Simulation summary

Calculations on HfZrTi2O8 in P-42m, #111 with WC yield a heat of formation of -3.21 eV atom⁻¹.
Calculations on GdTaO4 in I4_1/a, #88 with HSE12 yield a theoretical E_g of 6.65 eV.
With SCAN, we obtain for HfSi6CGe6 in Cm, #8 (remark: doubtful: it includes the strain energy of another functional's geometry) a heat of formation of 0.23 eV atom⁻¹.
Calculations on TiTaNiGe5 in P4/mmm, #123 with PBEsol yield a wavenumber of the lowest-lying optical phonon at the Brillouin zone centre (negative if imaginary) of -101.0 cm⁻¹.
With r2SCAN, we obtain for Rh6PdCu in C2/m, #12 (C2/m ordering, 83% unlike pairs) a V/N of 13.6 Å³/atom.
Calculations on TiCu2Al in P6_3/mmc, #194 (+1.5% (0001) biaxial strain) with r2SCAN yield a N(E) within ~0.2 eV of E_F of 0.396 states/eV per atom, a strain energy of 5.579 meV atom⁻¹ and an average in-plane stress (σ_xx + σ_yy)/2 (tensile > 0) of 4.598 GPa.
Calculations on Zr3Ge in Pm-3n with HSE06 (remark: doubtful: it includes the strain energy of another functional's geometry) yield a heat of formation of -0.36 eV atom⁻¹.
With HSE06, we obtain for InAl4As4Sb in I-4m2 (+1.6% biaxial strain in the (001) plane) a theoretical minimum direct band gap of 1.605 eV, a strain energy of 3.973 meV atom⁻¹ and an average in-plane stress (σ_xx + σ_yy)/2 (tensile > 0) of 1.598 GPa.
Calculations on Y4AsP2Se in P2/m, #10 with r2SCAN+SOC yield a heat of formation of -1.99 eV atom⁻¹.
With LDA, we obtain for Au2InBi in Pmmm, #47 a N(E) within ~0.2 eV of E_F of 0.410 states/eV per atom and an average electron speed at the Fermi level of 10.80 10⁵ m/s.
Calculations on PtCuAl3 in I4mm, #107 with r2SCAN yield a N(E) within ~0.2 eV of E_F of 0.239 states/eV per atom.
With MACE-MPA-0 (machine-learned potential), we obtain for Li2CdPbO4 in P2/m a heat of formation of -1.44 eV atom⁻¹.
With AM05, we obtain for MoRh2 in I4/mmm a N(E) within ~0.2 eV of E_F of 0.811 states/eV per atom and an average electron speed at the Fermi level of 5.334 10⁵ m/s.
With PBEsol, we obtain for beta-Nb2C in P-31m, #162 a N(E) within ~0.2 eV of E_F of 0.436 states/eV per atom.
With r2SCAN, we obtain for Be2CuInTe4 in I-42m, #121 a heat of formation of -0.38 eV atom⁻¹.
Calculations on Cu3Ta13 in Amm2, #38 with EAM (force field) yield a wavenumber of the lowest-lying optical phonon at the Brillouin zone centre (negative if imaginary) of 60.42 cm⁻¹.
With LDA, we obtain for Ca2PbCl6 in P-31c, #163 a hole effective mass (harmonic mean over directions) of 5.403 m0.
With r2SCAN, we obtain for rhodochrosite (MnCO3) in R-3c (+2% uniaxial strain along [0001], other dimensions held) a largest local spin magnetic moment μ_spin of 4.572 μ_B, a strain energy of 1.270 meV atom⁻¹ and a longitudinal stress in uniaxial tension (+) or compression (−) of 2.450 GPa. Measurements on unstrained MnCO3 (calcite, R-3c) find an ordered moment of 5 μB (for Mn).
With HSE06, we obtain for Ba2RuZnN in P4/mmm, #123 a N(E) within ~0.2 eV of E_F of 0.483 states/eV per atom, a Hill-averaged shear modulus G_H of 30.90 GPa, an E_VRH of 78.87 GPa, a C11 of 96.26 GPa, a C12 of 12.64 GPa and a C13 of 23.78 GPa.
Calculations on D022 NbPd3 (+1.2% (001) biaxial strain) with PBEsol yield a theoretical E_g of 0.00 eV.
With HISS, we obtain for CaH2Se2 in P-3m1, #164 (with the lattice vectors of CaH2S2) a theoretical minimum direct band gap of 4.317 eV.
Calculations on ZrRuSi in Pnma, #62 (uniaxial [001] strain of -1.2%) with HSE06 yield a N(E) within ~0.4 eV of E_F of 0.256 states/eV per atom.
With rVV10, we obtain for 2H-TaSe2 (uniaxial [11-20] strain of -3%) a N(E) within ~0.2 eV of E_F of 0.845 states/eV per atom, a strain energy of 8.766 meV atom⁻¹ and a longitudinal stress in uniaxial tension (+) or compression (−) of -4.267 GPa.
Calculations on La2YBiO4Te2 in Amm2, #38 (uniaxial [010] strain of -2%) with r2SCAN yield a theoretical minimum direct band gap of 1.677 eV.